{"formula": "molybdenite (MoS2)", "sg": "P63/mmc", "case": "Nb-Cl pair (Nb_Mo–Cl_S), 2H polytype, at the measured lattice, charge 0, atom: Nb with 5 S at 2.43 to 2.44 Å and 1 Cl at 2.50 Å, part of the defect", "xc": "r2SCAN ΔSCF", "remark": "such values missed their lab check, which had only other elements", "Nb 3d XPS chemical shift vs. Nb on the Mo site (q = -1) [eV]": 0.65, "initial-state Nb 3d binding-energy shift with respect to the Nb_Mo defect with charge -1 [eV]": 0.68, "final-state contribution to the Nb 3d core-level shift relative to Nb on the Mo site in charge state -1 [eV]": -0.03}
{"formula": "amorphous oxide of Ga and Zn in the atomic ratio 1:5", "case": "Zn atom (bonded to 3 O and 1 H; to 4 O without the defect; 1.79 Å from the defect) at an O vacancy holding one H (charge +1; as H on metal; the missing O was bonded to 5 Zn; nearest metals Zn at 1.9 Å, Zn at 2.3 Å, Zn at 2.3 Å, Zn at 2.4 Å and Zn at 2.7 Å)", "xc": "HSE06 on r2SCAN geometries", "remark": "such values missed their lab check; a learned potential made the glass", "⁶⁷Zn quadrupolar coupling constant C_Q [MHz]": 26.2}
{"formula": "low quartz (SiO2)", "case": "Zr-S pair (Zr_Si–S_O), total magnetization (μB): 1 for q = +3, 0 for q = +2, metastable minimum for q = +2", "xc": "r²SCAN", "remark": "it has rearranged away from the named sites; an unsure charge correction; one vibration describes it poorly; such barriers missed their lab check, and real ones can be far lower", "classical hole capture barrier at charge +2 from the configuration coordinate diagram [eV]": 0.57}
{"formula": "CH3CH(CH3)CH3 adsorbed on Al-terminated γ-TiAl(110) precovered with 4.4 Al(CH3) per nm²", "case": "1.37 nm² cell", "xc": "rev-vdW-DF2", "q_Bader(ads) [e]": -0.03, "Δφ on adsorption [eV]": -0.05, "highest adsorbate normal-mode frequency (harmonic approximation) [cm^-1]": 3003}
{"formula": "substitutionally Sb-doped MgZnO2 (Pmc21, 6.25% of Mg sites, 1.3×10²¹ cm⁻³)", "case": "ordered alloy, neutral dopant supercell, cell not relaxed after doping (undoped r2SCAN lattice), m site, no spin-orbit", "xc": "r²SCAN", "remark": "not checked against measurements; another form is close in energy, and other methods may prefer it", "spectral weight of the band crossing EF after unfolding [%]": 65, "Sb-derived fraction of the band at the Fermi level EF [%]": 14, "host band weight on the substitution site before doping (at the Fermi surface) [%]": 0.6}
{"formula": "ZrN", "sg": "Fm-3m", "case": "Mg dissolved, rich limits from the elemental reference phases or the onset of spontaneous vacancy formation, neglecting secondary compound phases", "xc": "RPBE on r2SCAN geometries", "remark": "not checked against measurements", "Q_int (equilibrium, Zr-rich, from the most stable site) [eV]": 9.29, "Q_int (equilibrium, N-rich, from the most stable site) [eV]": 11.26}
{"formula": "amorphous Ga-Zn oxide (Ga:Zn = 2:1)", "case": "O atom (bonded to 2 Ga and 1 Zn; 2.88 Å from the defect) at interstitial H (charge +1; as a hydroxyl; nearest metals Zn at 2.3 Å, Ga at 2.4 Å, Zn at 2.5 Å, Ga at 2.7 Å and Ga at 3.2 Å)", "xc": "r²SCAN", "remark": "not checked against measurements; a learned potential made the glass; includes a lasting rearrangement of the glass; without the cell's charged background, about 0.2 eV higher per unit of positive charge; with the core hole its sign may differ", "initial-state contribution to the O 1s binding energy shift from the average over O atoms in the defect-free film [eV]": 0.22, "initial-state O 1s core-level shift (CLS) from the same atom's binding energy in the pristine structure [eV]": 0.09}
{"formula": "intergranular diffusion of Pd along the Σ5 (310)[001] symmetrical tilt boundary in fcc Cu", "xc": "r²SCAN", "remark": "this method missed its lab check", "Pd_Cu–V_Cu pair migration barrier along [001] [eV]": 0.98, "Pd_Cu–V_Cu pair migration barrier along [1-30] [eV]": 1.17, "migration activation energy Em of interstitial(cy) Pd parallel to [001] [eV]": 1.13, "migration activation energy Em of interstitial(cy) Pd parallel to [1-30] [eV]": 1.24}
{"formula": "amorphous Ga2O3", "case": "Ga atom (bonded to 5 O at 1.88 to 2.00 Å) (the higher in coupling of 2 such), pristine structure from quench run 5", "xc": "LAK on r2SCAN geometries", "remark": "such values missed their lab check; a learned potential made the glass; the sign means little, as η is near 1", "NQCC C_Q for Ga-71 [MHz]": 20.7}
{"formula": "hydroxylated hexagonal La2O3(0001) surface at a coverage of 10.0 OH nm⁻²", "case": "C atom (bonded to H and 2 C) of intact adsorbed hexafluoroacetylacetone (enol), surface coverage 0.83 nm⁻²", "xc": "HSE06 ΔSCF on r2SCAN+rVV10 geometries", "remark": "not checked against measurements; one of several forms of this termination; the surface is metastable, as it has a lower form; a bond of the surface opens; a little less sure, as it converged slowly", "C 1s BE shift from C bonded to H and 2 C in Hhfac vapor [eV]": -3.97}
{"formula": "oxygen interstitial close to the amorphous HfO2/amorphous InGaZnO4 interface", "case": "3.8 Å into the amorphous HfO2 from interface 1, bonded to 3 Hf at charge +2, bonded to 1 Ga + 2 Hf + 1 In at charge -2, Fermi level at the VBM of amorphous InGaZnO4, against O2 molecules", "xc": "HSE", "remark": "one site in one model; the defect moves or rebonds away from this site; not converged with the cell's size; not checked against measurements", "E_f (q = +2) [eV]": -2.53}
{"formula": "solid Bi(iPr)3", "case": "molecular crystal, space group Pc, 2 formula units per primitive cell", "xc": "r2SCAN+rVV10//rev-vdW-DF2", "remark": "the same calculation in rev-vdW-DF2 missed its lab check on differences between like compounds; melting and decomposition are ignored; the crystal's vibrations may need more k-points", "log₁₀[p_vap(-25 °C)/Pa]": -1.2, "log₁₀[p_vap(25 °C)/Pa]": 1.7, "log₁₀[p_vap(75 °C)/Pa]": 3.7, "equilibrium sublimation temperature at p = 1 Torr [K]": 307}
{"formula": "solid nickel", "sg": "Fm-3m", "case": "etch reaction Ni(s) + 2 HCl(g) + PMe3(g) → NiCl2(PMe3)(g) + H2(g)", "xc": "RPBE//r2SCAN+rVV10", "remark": "only r2SCAN+rVV10 has a lab check's verdict; a structure isn't fully relaxed; another spin state is close in energy", "overall ΔE per removed atom [eV]": -0.45}
{"formula": "C", "sg": "Fd-3m", "case": "Ir substitutional, net magnetization 0 μB (q = +1), 1 μB (q = 0)", "xc": "r²SCAN", "remark": "such barriers missed their lab check, and real ones can be far lower", "Marcus barrier height for electron trapping at the defect with charge +1 [eV]": 1.72}
{"formula": "rocksalt MgO", "case": "Sc-Al pair (Sc_Mg–Al_Mg), defect charge +1, electron spin 1/2, point symmetry close to C_2v", "xc": "r2SCAN on HSE06 geometries", "total net spin on aluminum atoms [electrons]": 0.01, "total net spin on magnesium atoms [electrons]": 0.15, "total net spin on oxygen atoms [electrons]": 0.23, "total net spin on scandium atoms [electrons]": 0.60}
{"formula": "Hf0.5Zr0.5O2 (polar orthorhombic, No. 29) doped with Al on 6.25% of cation sites and F on 3.12% of anion sites", "case": "no applied stress, random alloy modelled by one Hf15Zr15Al2O62F2 SQS, single-domain, axis convention: 1 the longest axis, 3 parallel to P on the fluorite-referenced branch", "xc": "r2SCAN+rVV10", "frozen-ion piezoelectric stress coefficient e33 [C/m2]": 0.56, "internal-relaxation part of the piezoelectric stress coefficient e33 [C/m2]": -2.08, "clamped-ion elastic constant C33 [GPa]": 438}
{"formula": "zinc and hafnium co-doped GaN, hexagonal BN-like polymorph with planarity enforced, 16.7% and 16.7% of cation sites respectively", "case": "Ga32Zn8Hf8N48 SQS supercell, one configuration, coherent with wurtzite (0001) at -2% biaxial strain", "xc": "GGA-PBEsol", "remark": "not checked against measurements", "total energy difference with respect to the wurtzite-phase film [meV per formula unit]": 447.7}
{"formula": "oxygen interstitial close to the amorphous Al2O3/amorphous InGaZnO4 interface", "case": "z = 5.0 Å into a-Al2O3 (z = 0 at interface 2), nearest bonded atoms 1 O at q = +2 and 3 Al at q = -2", "xc": "HSE", "remark": "one site in one model; the glass itself may hold the carrier; not converged with the cell's size; its depth differs with its charge; this method missed its lab check; includes rebonding", "1D configuration coordinate offset ΔQ, charge states +2/0 [amu^½ Å]": 22.0}
{"formula": "BN", "sg": "F-43m", "case": "Zn migration by the vacancy mechanism, path: the lowest for long-range travel, on B's site, paired with a vacancy of B, charge -4", "xc": "r²SCAN", "remark": "the pair may not be bound; not checked against measurements", "migration energy barrier [eV]": 3.25, "migration volume ΔVm = ∂Em/∂P [Å^3]": 0.7, "rate of change of the diffusion barrier with equibiaxial tensile strain in the (001) plane, lowest value over orientations [meV/%]": -145, "strain derivative of the migration barrier for biaxial strain in the (001) plane (tensile positive), maximum over orientations [meV/%]": 149, "minimum strain derivative of the migration barrier over orientations, uniaxial stress along [110] (tensile strain positive) [meV/%]": -100, "(∂Em/∂ε)_max over orientations, uniaxial stress along [110], tension positive [meV/%]": 80}
{"formula": "Te at the Cu/β-Si3N4 coincidence phase boundary, (111) plane of Cu against (0001) plane of β-Si3N4", "case": "solute coverage 1 atom per 0.50 nm², 9:1 coincidence cell, 0° rotation, Si3N4 strained -0.3% and -0.3%", "xc": "r²SCAN", "remark": "not checked against measurements; an idealized interface, with no sites tried inside the Si3N4; the conductor would break within itself first; the fracture surfaces are metastable", "E_seg^FS, solute from a bulk substitutional site in Cu to the Cu fracture surface (negative = binding) [eV]": -3.19}
{"formula": "a Si vacancy near the interface of HfO2 on Si(001)", "case": "3.0 Å into the Si from interface 2, the lower (001) face of Si against HfO2, at a site bonded to 4 Si", "xc": "r²SCAN", "remark": "one site in one model; a broken-symmetry spin state; the same calculation in HSE06 missed its lab check", "energy of the 0/-1 charge transition level above the valence-band maximum of silicon [eV]": 0.54}
{"formula": "WC", "sg": "P-6m2", "case": "freestanding 3.03 nm thick membrane with (10-10) surface orientation, made, 24 atomic planes, asymmetric terminations, upper face ending in C, 300 K, conduction in the [0001] direction, site-projected within atomic spheres", "xc": "r²SCAN", "remark": "magnetic here, unlike the bulk, perhaps spuriously; functionals differ widely on its moments; another spin state competes", "fraction of the ballistic conductance carried by layer 1 from the top (C) [%]": 5.0, "fraction of the ballistic conductance carried by layer 2 from the top (W) [%]": 6.9, "fraction of the ballistic conductance carried by layer 3 from the top (C) [%]": 1.3, "fraction of the ballistic conductance carried by layer 4 from the top (W) [%]": 5.0, "fraction of the ballistic conductance carried by layer 5 from the top (C) [%]": 0.8, "fraction of the ballistic conductance carried by layer 6 from the top (W) [%]": 4.5}
{"formula": "TaN", "sg": "P-6m2", "case": "N-site Ir", "xc": "r²SCAN", "remark": "not checked against measurements", "defect formation energy of dissolved Ir, chemical potentials set by bulk Ir and N2 [eV]": 10.45}
{"formula": "amorphous phase of In-Ga-Zn-O with 4:1:1 cation stoichiometry", "case": "In atom (with a share of the trapped electrons; neighbours O at 2.13, 2.18, 2.19, 2.28 and 2.36 Å; nearest metal In at 2.92 Å; 2.16 Å from the defect) at an O vacancy (charge 0; the missing O was bonded to 4 In; nearest metals In at 1.9 Å, In at 2.2 Å, In at 2.3 Å, In at 2.7 Å and In at 3.9 Å)", "xc": "HSE06 on r2SCAN geometries", "remark": "such values missed their lab check, which had only other elements; a learned potential made the glass", "¹¹⁵In quadrupole coupling C_Q (eQV_zz/h) [MHz]": 216, "asymmetry ηQ of the quadrupole coupling tensor": 0.48}